| compound | space group | theory | remark | result |
|---|---|---|---|---|
| ZrGeSi(021) surface | No. 63 | DFT (PBEsol) | - | surface energy 1.5 J/m2 |
| La4Pd2ThTe8 | P21 | r2SCAN+rVV10 | - | density 7.17 g/cm³; energy above competing phases 16 meV/atom; cohesive energy 5.05 eV/atom |
| Ca8Cd2As2S7 | No. 166 | DD-RSH-CAM with spin-orbit coupling | - | computed excess of the least direct gap over the band gap by DD-RSH-CAM 0.59 eV |
| SnGe6As2 | No. 164 | a learned potential, on slabs that it relaxed and DFT didn't | - | mean surface energy of the equilibrium shape, from slabs that a learned potential relaxed and DFT didn't 0.17 J/m²; share of the equilibrium shape on its main form of face, from slabs that a learned potential relaxed and DFT didn't 84 %; flatness of the equilibrium shape, from slabs that a learned potential relaxed and DFT didn't 9.65; elongation of the equilibrium shape, from slabs that a learned potential relaxed and DFT didn't 1; sphericity of the equilibrium shape, from slabs that a learned potential relaxed and DFT didn't 0.45 |
| SrV10O15(101) surface | No. 64 | r2SCAN+U | with the H2O split | adsorption energy of H2O on a metal or metalloid ion -2.29 eV; adsorption energy of CO on a metal or metalloid ion less that of H2O 0.72 eV |
| CsRbNi9In11 | No. 164 | r2SCAN+rVV10 | - | elongation of the equilibrium shape 1; flatness of the equilibrium shape 9.26; share of the equilibrium shape on its main form of face 83 %; mean surface energy of the equilibrium shape 0.28 J/m²; sphericity of the equilibrium shape 0.46 |
| Ti2GeSi3(001) surface | No. 59 | DFT (r2SCAN) | - | surface energy 1.4 J/m2 |
| AgAlHfSe4 | No. 91 | hybrid DFT (HSE06) | - | net magnetic moment 0.0 μB/atom |
| ZrNb5C6 | No. 12 | DFT (r2SCAN) | - | net magnetic moment 0.0 μB/atom |
| InBrF2(001) surface | No. 136 | G0W0@r2SCAN, with the vacuum from r2SCAN | - | ionisation energy by G0W0 9.76 eV; electron affinity by G0W0 5.32 eV |
| MnPd6Bi(0001) surface | No. 166 | DFT (r2SCAN) | on (0001), next to Pd | barrier to splitting adsorbed H2S in r2SCAN 0.17 eV; transition-state energy for splitting H2S in r2SCAN -0.27 eV; energy of H2S's fragments side by side in r2SCAN -0.87 eV |
| PtCr2O6 | No. 136 | DFT (r2SCAN) | - | bulk modulus 256 GPa |